Simulation summary

| Compound | Space group | Case | Functional | Remark | Result |
|---|---|---|---|---|---|
| InGaS2Se | Cm, No. 8 | (010) surface, 3.8 Å slab | hybrid DFT (HSE06) | - | mean distance to the nearest neighbour 2.264 Å; distance between the film's outermost nuclei 2.788 Å; shortest distance between two atoms 2.190 Å |
| Hf2Zr3N4 | P-3m1, No. 164 | (10-11) surface, 5.4 Å slab | DFT (r2SCAN) | - | mean distance to the nearest neighbour 2.142 Å; distance between the film's outermost nuclei 4.619 Å; shortest distance between two atoms 2.030 Å |
| UAs2 | Pnma, No. 62 | (010) surface, 7.6 Å slab | DFT-PBEsol | - | mean distance to the nearest neighbour 2.677 Å; distance between the film's outermost nuclei 6.113 Å; shortest distance between two atoms 2.480 Å |
| HfTiTa2Ge2 | I4mm, No. 107 | (100) surface, 5.7 Å slab | DFT (r2SCAN) | - | mean distance to the nearest neighbour 2.692 Å; distance between the film's outermost nuclei 3.954 Å; shortest distance between two atoms 2.551 Å |
| Ti2Ni | I4/mmm, No. 139 | (100) surface, 13.4 Å slab | DFT (r2SCAN) | - | mean distance to the nearest neighbour 2.522 Å; distance between the film's outermost nuclei 11.88 Å; shortest distance between two atoms 2.432 Å |
| CrIr3 | P63/mmc, No. 194 | (0001) surface, 6.4 Å slab | DFT (r2SCAN) | doubtful | mean distance to the nearest neighbour 2.639 Å; distance between the film's outermost nuclei 4.284 Å; shortest distance between two atoms 2.631 Å |
| AuCu5 | P-62m, No. 189 | (10-10) surface, 11.7 Å slab | DFT (r2SCAN) | - | mean distance to the nearest neighbour 2.504 Å; distance between the film's outermost nuclei 10.22 Å; shortest distance between two atoms 2.421 Å |
| Li2BrI | Cm, No. 8 | (010) surface, 6.5 Å slab | hybrid DFT (HSE06) | - | mean distance to the nearest neighbour 2.520 Å; distance between the film's outermost nuclei 4.659 Å; shortest distance between two atoms 2.422 Å |
| KLiO | Cmce | (001) surface, 6.4 Å film | hybrid DFT (HSE06) | - | mean distance to the nearest neighbour 2.000 Å; distance between the film's outermost nuclei 4.907 Å; shortest distance between two atoms 1.701 Å |
| MnPt3O8 | R-3m | sheet, 1 layer | r2SCAN+rVV10 | not the ground state | mean distance to the nearest neighbour 1.963 Å; height between the outermost atoms 1.952 Å; lattice constant a 6.087 Å |
| ZrTeSe4 | P2/m, No. 10 | ultrathin sheet, 2 layers thick | HSE06+D3 | - | mean distance to the nearest neighbour 2.702 Å; height between the outermost atoms 9.440 Å; mean spacing of the layers 6.270 Å |
| HfTiVSe6 | Cm, No. 8 | ultrathin sheet, 2 layers thick | r2SCAN+D3(BJ) | - | mean distance to the nearest neighbour 2.550 Å; height between the outermost atoms 9.370 Å; mean spacing of the layers 6.156 Å |
| Ru4FeGa5 | P4/mmm, No. 123 | (110) surface, 4.2 Å slab | DFT-PBEsol | - | mean distance to the nearest neighbour 2.533 Å; distance between the film's outermost nuclei 2.711 Å; shortest distance between two atoms 2.487 Å |
| MgYPd4Sn2 | R-3m, No. 166 | (11-20) surface, 4.6 Å slab | DFT (r2SCAN) | - | mean distance to the nearest neighbour 2.696 Å; distance between the film's outermost nuclei 2.743 Å; shortest distance between two atoms 2.647 Å |
| ZnIn2SnSb4 | I-42m | (100) surface, 9.6 Å film | DFT (r2SCAN) | - | mean distance to the nearest neighbour 2.760 Å; distance between the film's outermost nuclei 9.852 Å; shortest distance between two atoms 2.712 Å |
| AgAuPdSn | P3m1, No. 156 | (11-20) surface, 7.7 Å slab | DFT (r2SCAN) | - | mean distance to the nearest neighbour 2.682 Å; distance between the film's outermost nuclei 6.938 Å; shortest distance between two atoms 2.603 Å |
| V4SbSe8 | F-43m, No. 216 | (001) surface, 15.3 Å slab | DFT (r2SCAN) | - | mean distance to the nearest neighbour 2.499 Å; distance between the film's outermost nuclei 13.82 Å; shortest distance between two atoms 2.339 Å |
| Ru6Pt | C2/m, No. 12 | (100) surface, 13.3 Å slab | DFT-PBEsol | - | mean distance to the nearest neighbour 2.596 Å; distance between the film's outermost nuclei 12.45 Å; shortest distance between two atoms 2.531 Å |
| YGe | I41/amd, No. 141 | (001) surface, 10.6 Å slab | DFT (r2SCAN) | - | mean distance to the nearest neighbour 2.905 Å; distance between the film's outermost nuclei 8.220 Å; shortest distance between two atoms 2.864 Å |
| SrMg2O3 | Immm, No. 71 | (010) surface, 6.2 Å slab | hybrid DFT (HSE06) | - | mean distance to the nearest neighbour 2.094 Å; distance between the film's outermost nuclei 4.288 Å; shortest distance between two atoms 1.959 Å |
| Sr2CaAg3 | P-3m1, No. 164 | (11-20) surface, 8.0 Å slab | DFT (r2SCAN) | - | mean distance to the nearest neighbour 3.158 Å; distance between the film's outermost nuclei 5.754 Å; shortest distance between two atoms 3.004 Å |
| V2Se3 | Cm, No. 8 | (010) surface, 5.2 Å slab | DFT-PBEsol | - | mean distance to the nearest neighbour 2.387 Å; distance between the film's outermost nuclei 3.852 Å; shortest distance between two atoms 2.279 Å |
| V5W4Cr | P4/mmm | (101) surface, 11.8 Å film | DFT (r2SCAN) | - | mean distance to the nearest neighbour 2.535 Å; distance between the film's outermost nuclei 11.04 Å; shortest distance between two atoms 2.307 Å |
| Co2AgAl4 | R3m, No. 160 | (11-20) surface, 4.2 Å slab | DFT-PBEsol | - | mean distance to the nearest neighbour 2.445 Å; distance between the film's outermost nuclei 2.959 Å; shortest distance between two atoms 2.172 Å |